DFT results

ZrIrAl (Pnma); DFT (r2SCAN); Bader volume averaged over Zr sites 13.7 Å3; Bader volume averaged over Ir sites 31.3 Å3; Bader volume averaged over Al sites 7.0 Å3
C12H8CaN2O6 (P21/c, No. 14); r²SCAN+rVV10; Bader volume averaged over Ca sites 12.0 Å3; Bader volume averaged over C sites 9.1 Å3; Bader volume averaged over O sites 16.7 Å3; Bader volume averaged over N sites 9.0 Å3; Bader volume averaged over H sites 5.3 Å3
Zn8Cu3Y3 (Immm, No. 71); DFT (r2SCAN); Bader volume averaged over Y sites 15.8 Å3; Bader volume averaged over Cu sites 15.4 Å3; Bader volume averaged over Zn sites 17.8 Å3
La6SbP4 (Cmcm, No. 63); r²SCAN+rVV10; Bader volume averaged over La sites 25.1 Å3; Bader volume averaged over Sb sites 46.9 Å3; Bader volume averaged over P sites 32.6 Å3
Ir4Ge5 (P-4c2, No. 116); DFT (r2SCAN); Bader volume averaged over Ir sites 19.1 Å3; Bader volume averaged over Ge sites 13.9 Å3
Sm3Sb5O12 (I-43m, No. 217); DFT (r2SCAN); Bader volume averaged over Sm sites 15.2 Å3; Bader volume averaged over Sb sites 22.2 Å3; Bader volume averaged over O sites 14.2 Å3
Ga2ZnAu2La (P-3m1, No. 164); DFT (r2SCAN); Bader volume averaged over La sites 23.1 Å3; Bader volume averaged over Au sites 24.4 Å3; Bader volume averaged over Zn sites 13.5 Å3; Bader volume averaged over Ga sites 17.4 Å3
AlCoSc (Pnma, No. 62); DFT (r2SCAN); Bader volume averaged over Sc sites 11.7 Å3; Bader volume averaged over Co sites 24.4 Å3; Bader volume averaged over Al sites 12.0 Å3
Zn2Ni4La (I4/mmm, No. 139); DFT (r2SCAN); Bader volume averaged over La sites 18.7 Å3; Bader volume averaged over Ni sites 13.6 Å3; Bader volume averaged over Zn sites 12.9 Å3
InCu5 (P4/mmm, No. 123); DFT (r2SCAN); Bader volume averaged over Cu sites 12.3 Å3; Bader volume averaged over In sites 17.5 Å3
VKSbI6 (P312, No. 149); r²SCAN+U+rVV10; Bader volume averaged over K sites 22.5 Å3; Bader volume averaged over V sites 13.5 Å3; Bader volume averaged over Sb sites 23.2 Å3; Bader volume averaged over I sites 50.6 Å3
RhK3O4 (P-1, No. 2); DFT (r2SCAN); Bader volume averaged over K sites 19.4 Å3; Bader volume averaged over Rh sites 12.6 Å3; Bader volume averaged over O sites 16.3 Å3
KRaGdWO6 (F-43m); DFT (r2SCAN); Bader volume averaged over K sites 17.8 Å3; Bader volume averaged over Ra sites 25.3 Å3; Bader volume averaged over Gd sites 14.2 Å3; Bader volume averaged over W sites 8.6 Å3; Bader volume averaged over O sites 14.1 Å3
PuSi (Pnma, No. 62); DFT (r2SCAN); Bader volume averaged over Pu sites 23.3 Å3; Bader volume averaged over Si sites 21.5 Å3
SrPdBr5 (C2/c); r²SCAN+rVV10; Bader volume averaged over Sr sites 20.3 Å3; Bader volume averaged over Pd sites 15.3 Å3; Bader volume averaged over Br sites 35.1 Å3
SnPtU (F-43m, No. 216); DFT (r2SCAN); Bader volume averaged over U sites 22.3 Å3; Bader volume averaged over Pt sites 26.2 Å3; Bader volume averaged over Sn sites 25.6 Å3
MnTaY2Si2 (P-4m2, No. 115); DFT (r2SCAN); Bader volume averaged over Y sites 17.1 Å3; Bader volume averaged over Ta sites 17.5 Å3; Bader volume averaged over Mn sites 14.4 Å3; Bader volume averaged over Si sites 26.5 Å3
Nb2Co2Zn (P4/mbm); DFT (r2SCAN); Bader volume averaged over Nb sites 14.0 Å3; Bader volume averaged over Co sites 14.2 Å3; Bader volume averaged over Zn sites 14.9 Å3
PtInGa3 (P21/m); DFT (r2SCAN); Bader volume averaged over Pt sites 22.3 Å3; Bader volume averaged over In sites 21.4 Å3; Bader volume averaged over Ga sites 16.0 Å3
ordered Ba0.125Sr0.125Ca0.75 (P-6m2, No. 187); DFT (r2SCAN); Bader volume averaged over Ba sites 43.8 Å3; Bader volume averaged over Sr sites 32.2 Å3; Bader volume averaged over Ca sites 50.7 Å3
Zn4Cu3MgLa2 (P-4m2, No. 115); DFT (r2SCAN); Bader volume averaged over La sites 23.0 Å3; Bader volume averaged over Mg sites 7.3 Å3; Bader volume averaged over Cu sites 19.3 Å3; Bader volume averaged over Zn sites 20.1 Å3
NaLi2MnH6 (R3); DFT (r2SCAN); Bader volume averaged over Na sites 9.2 Å3; Bader volume averaged over Li sites 3.5 Å3; Bader volume averaged over Mn sites 11.8 Å3; Bader volume averaged over H sites 10.3 Å3
Rb3FeP2O8 (C2/m, No. 12); r²SCAN+U; Bader volume averaged over Rb sites 23.3 Å3; Bader volume averaged over Fe sites 7.6 Å3; Bader volume averaged over P sites 2.7 Å3; Bader volume averaged over O sites 15.2 Å3
InMgBaGe2 (I-4m2, No. 119); DFT (r2SCAN); Bader volume averaged over Ba sites 27.8 Å3; Bader volume averaged over Mg sites 7.5 Å3; Bader volume averaged over In sites 27.7 Å3; Bader volume averaged over Ge sites 32.5 Å3